At the DFT (LDA) level, RhNb (space group Pmma, No. 51) shows an average DOS within approximately ±0.4 eV of the Fermi level of 0.901 states/eV per atom.